| compound | space group | case | theory | remark | result |
|---|---|---|---|---|---|
| Ba2Sn3PbTe6 | Cm | - | DFT (PBEsol) | - | volume 35.1 Å3/atom |
| Ge2SbTe2Se | Pm | - | HSE06 hybrid DFT | - | N(E) within ~0.4 eV of EF 0.190 states/eV per atom |
| MnCo2Ge | Fm-3m | In substituting for Mn, 1 in 8 | BEEF-vdW | - | N(E) within ~0.4 eV of EF 0.384 states/eV per atom; spin polarisation in the vicinity of the Fermi level 66.09 %; net spin magnetic moment per cell 36.01 μ_B; highest spin moment of any atom 3.087 μ_B |
| Ca6Ge2O | P21/c | neutral N interstitial, 36-atom cell, from the pure elements | DFT (PBEsol) | doubtful | ΔEf -3.19 eV |
| rock-salt TaC | Fm-3m | Fe substituting for Ta, 1 in 16 | r2SCAN meta-GGA | - | spin polarisation in the vicinity of the Fermi level -1.29 % |
| HgZnSe2(010) surface | Cm | film thickness 8.3 Å | HISS | doubtful: it includes the strain energy of another functional's geometry | surface energy γ 0.27 J/m² |
| MgPd5Ag4(110) surface | P4/mmm | film thickness 4.5 Å | HISS | - | N(E) within ~0.2 eV of EF 0.172 states/eV per atom |
| Cs2SnZn2Te4(010) surface | C2/m | film thickness 9.0 Å | HSE06 hybrid DFT | - | average nearest-neighbor distance 2.898 Å; film thickness (nucleus to nucleus) 7.270 Å; shortest interatomic distance d_min 2.507 Å |
| GaGeSb | P-3m1 | neutral Sb-on-Ge antisite, 24-atom cell | MS-B86bl | - | N(E) within ~0.4 eV of EF 0.169 states/eV per atom |
| PdCuAl2 | P4/mmm | neutral Cu-on-Pd antisite, 32-atom cell, from the pure elements | HSE06 hybrid DFT | doubtful: it includes the strain energy of another functional's geometry | ΔEf 1.80 eV |
| KScSeTe | R3m | neutral Se vacancy, 28-atom cell, from the pure elements | BEEF-vdW | doubtful: it includes the strain energy of another functional's geometry | ΔEf 4.24 eV |
| scheelite-type CaMoO4 | I41/a | erbium at the calcium position (ErCa), substituted fraction x = 1/4 | DFT (PBEsol) | - | unit cell dimension a 5.194 Å; c-axis length 11.24 Å; average distance from the dopant site to its 8 nearest neighbors 2.389 Å; relative change in mean atomic volume -0.970 % |
| Ti6N | P-31m | O substituting for N, 1 in 4 | r2SCAN meta-GGA | - | unit cell dimension a 5.112 Å; c-axis length 4.744 Å; average distance from the dopant site to its 6 nearest neighbors 2.092 Å; relative change in mean atomic volume -0.266 % |
| BeZnSnGeP4 | I-4 | - | DFT (PBEsol) | - | volume 19.8 Å3/atom |
| CaRhZn(010) surface | Pnma | film thickness 8.7 Å | DFT (PBEsol) | - | N(E) within ~0.2 eV of EF 0.391 states/eV per atom |
| Rh3NiB2(100) surface | C2/m | film thickness 5.5 Å | r2SCAN+rVV10 | - | N(E) within ~0.2 eV of EF 1.145 states/eV per atom |